Crystal	Space group	Theory	Plasma energy [eV]	Root mean square Fermi speed [×10⁶ m/s]	Coupling weighted logarithmic mean phonon energy [meV]	Coupling weighted root mean square phonon energy [meV]	Lambda times mean square phonon energy [meV²]	Phonon energy below which half of lambda lies [meV]
LaIr2Si2	P4/nmm	r²SCAN	4.0	0.45	13	20	250	12